Calculated properties

LaCoH5 in #71 by PET-OMat-S (machine-learned potential) -> softest optical mode frequency at q = 0 (negative if unstable) 120.4 cm-1
MoInOF2 in P4/mmm by SevenNet-l3i5 (machine-learned potential) -> softest optical mode frequency at q = 0 (negative if unstable) -128.6 cm-1
CoNi3Cu4 in #160 by EAM (force field) -> softest optical mode frequency at q = 0 (negative if unstable) 48.58 cm-1
PbSnSTe in #160 by SevenNet-l3i5 (machine-learned potential) -> softest optical mode frequency at q = 0 (negative if unstable) -61.61 cm-1
ZrW2TaC4 in #12 by MACE-MPA-0 (machine-learned potential) -> softest optical mode frequency at q = 0 (negative if unstable) 58.61 cm-1
TaFe2Al in P4/mmm, on the lattice of VFe2Al by HSE -> softest optical mode frequency at q = 0 (negative if unstable) 206.9 cm-1
MgPbSSe in #160, +2.4% [0001] uniaxial strain, lateral dimensions fixed by GGA-PBEsol -> softest optical mode frequency at q = 0 (negative if unstable) 69.24 cm-1
TaNi7 in #12 by EAM (force field) -> softest optical mode frequency at q = 0 (negative if unstable) 113.3 cm-1